When tetragonal Sn4PbS5 (space group I4/mmm, No. 139) is calculated with PET-OMat-S (machine-learned potential), the min. optical phonon freq. at Γ (imag. as negative) is -56.65 cm^-1. When CoMo6Se8 Chevrel phase is calculated with MACE-MPA-0 (machine-learned potential), the second-order elastic constant C11 is 57.90 GPa, the second-order elastic constant C12 is 21.00 GPa, the second-order elastic constant C13 is 34.33 GPa, the second-order elastic constant C33 is 124.6 GPa and the second-order elastic constant C44 is 29.65 GPa. When orthorhombic NbLaPb2O6 (space group Pmm2, No. 25) (uniaxial [001] strain of -3%) is calculated with DFT-PBEsol, the d_max from Pb to its first coordination shell is 2.780 Å and the mean transverse normal strain is 0.693 %. We ran MACE-MPA-0+D3(BJ) (machine-learned potential) on NaBiZr2O6 (space group R3) (+1% biaxial strain in the (10-10) plane) and found that its mean atomic volume is 14.1 Å3/atom. We ran SevenNet-l3i5 (machine-learned potential) on w-BN (space group P63mc) (+3% uniaxial strain along [0001], other dimensions held) and found that its strain energy Es is 12.78 meV per atom and its σ (uniaxial, tension positive) is 22.21 GPa. When orthorhombic W2GeSiO8 (space group Cmm2, No. 35) is calculated with LAK (remark: doubtful: it includes the strain energy of another functional's geometry), the ΔHf is -2.07 eV atom⁻¹. When InGa3Se4 (space group P3m1) (+2.4% uniaxial strain along [11-20], other dimensions held) is calculated with HSE06+D3(BJ), the theoretical Eg (direct) is 1.150 eV. When tetragonal AlRu2Ta (space group P4/mmm, No. 123) (+0.75% shear deformation between [100] and [001]) is calculated with DFT-r2SCAN, the theoretical bandgap energy is 0.00 eV. We ran DFT (LDA) on tetragonal PbCaTe2 (space group P4/mmm, No. 123) (+1.6% isotropic strain within the (001) plane) and found that its harmonic average of the effective mass of holes over crystal directions is 0.153 m_0, its strain energy Es is 6.009 meV per atom and its direction-averaged in-plane stress σip (positive for tension) is 1.874 GPa. When trigonal ZrHfS2Se2 (space group P3m1, No. 156) is calculated with DFT-r2SCAN (remark: doubtful: it includes the strain energy of another functional's geometry), the ΔHf is -1.68 eV atom⁻¹. When monoclinic CoIr7Sc4 (space group C2/m, No. 12) is calculated with DFT-PBEsol, the cell length a is 8.763 Å, the unit cell dimension b is 5.184 Å, the unit-cell parameter c is 8.974 Å, the ρ_calc is 13.76 g/cc, the mean nearest-neighbour distance is 2.656 Å and the angle β between the conventional lattice vectors a and c is 110.3 deg. We ran DFT-PBEsol on InPb (space group R-3m) and found that its second-order elastic constant C13 is 32.34 GPa, its second-order elastic constant C33 is 56.41 GPa, its second-order elastic constant C44 is 5.44 GPa, its VRH Poisson's ratio is 0.434, its polycrystalline P-wave velocity is 2.252 km s⁻¹ and its polycrystalline transverse sound velocity is 0.768 km s⁻¹.